At the r2SCAN+rVV10 level, a Si atom (in CH3Cl2Si; bonded to C and 2 Cl, and to O of the surface) of reacted SiMeCl3 (split into CH3Cl2Si (on O and Zr) and Cl (on Zr)) on bare m-ZrO2(-111) surface (0.75 nm⁻² coverage) (remark: other products may be lower) shows a r(Si-C) of 1.83 Å, a smallest bonded Si–Cl distance of 2.09 Å, a maximum bond distance r_max(Si–Cl) of 2.11 Å, an interatomic distance of the Si-O bond (adsorbate to substrate) of 1.60 Å and a height along the surface normal, measured from the adsorbate-free slab's topmost heavy atom of 1.6 Å.